Computed values

## HoMnPS (Pnma)
r2SCAN+rVV10 results
E_f: -1.5 eV per atom

## Ti2CoO4 (I41/a, tetragonal)
r2SCAN+U results
E_f: -2.6 eV per atom

## Ga2InHf (I4/mmm, tetragonal)
r2SCAN results
E_f: -0.3 eV per atom

## CoInTeO5 (Pc)
r2SCAN+U+rVV10 results
E_f: -1.4 eV per atom

## GeIrF8 (P2/c, monoclinic)
r2SCAN+rVV10 results
E_f: -2.1 eV per atom

## Si2Te3 (P6122, hexagonal)
rev-vdW-DF2 results
E_f: 0.0 eV per atom
experiment: Si2Te3 (P-31c): formation enthalpy = -18.3 kcal/mol (mass spectrometry of vapour)

## ScAsS3 (P-1, triclinic), no spin
r2SCAN+rVV10 results
E_f: -1.1 eV per atom

## Ge2TeS6 (P2)
r2SCAN+rVV10 results
E_f: -0.2 eV per atom

## Sr7Sn(BO3)6 (R-3)
r2SCAN results
E_f: -3.0 eV per atom

## SiO7N2 (P21, monoclinic)
r2SCAN+rVV10 results
E_f: -1.0 eV per atom

## Zn2Co3V (P-3m1, trigonal)
r2SCAN results
E_f: -0.1 eV per atom

## Ni2TeS2 (Pmn21, orthorhombic)
r2SCAN+rVV10 results
E_f: -0.3 eV per atom

## Rh2Si3Bi (P21/m, monoclinic)
r2SCAN results
E_f: -0.5 eV per atom

## TaNa7O6 (R3, rhombohedral)
r2SCAN results
E_f: -1.9 eV per atom

## AlB2-type TaB2 (P6/mmm, hexagonal)
r2SCAN results
E_f: -0.7 eV per atom
experiment: formation enthalpy = -209.2 kJ/mol (hexagonal, 298 K)

## NbAlZnMgO6 (R3, rhombohedral)
r2SCAN results
E_f: -2.7 eV per atom

## TaWO5 (P21/m)
r2SCAN+U results
E_f: -2.6 eV per atom

## Ba5NiO2 (P-1)
r2SCAN results
E_f: -1.3 eV per atom

## Rh2Mg3H12 (P-3, trigonal)
r2SCAN results
E_f: -0.3 eV per atom

## BeHgO2 (Immm, orthorhombic)
r2SCAN+rVV10 results
E_f: -1.5 eV per atom

## VMgN2 (P2/c, monoclinic)
r2SCAN results
E_f: -1.2 eV per atom

## ZrB2P2 (P-6m2, hexagonal)
r2SCAN results
E_f: -0.3 eV per atom

## CoBTe3 (P-3m1, trigonal)
r2SCAN+rVV10 results
E_f: 0.0 eV per atom

## Sr3La2As4 (P1)
r2SCAN results
E_f: -1.5 eV per atom

## Be3P2 (I-42d)
r2SCAN+rVV10 results
E_f: -0.3 eV per atom

## W2RuSi3 (Pma2)
r2SCAN results
E_f: -0.3 eV per atom

## SiS2-type BeCl2
r2SCAN results
E_f: -1.6 eV per atom
experiment: formation enthalpy = -1.71 eV/atom (SiS2 type)

## Ti4B2N (P-3m1)
r2SCAN results
E_f: -1.0 eV per atom

## TiAl2InO6 (P1, triclinic)
r2SCAN+U results
E_f: -2.9 eV per atom

## FeTl3I5 (P21/m, monoclinic)
r2SCAN+U+rVV10 results
E_f: -0.6 eV per atom

## PtFe3 (P4/mbm, tetragonal)
r2SCAN results
E_f: -0.2 eV per atom

## AuSiNS (Pna21, orthorhombic)
r2SCAN+rVV10 results
E_f: -0.7 eV per atom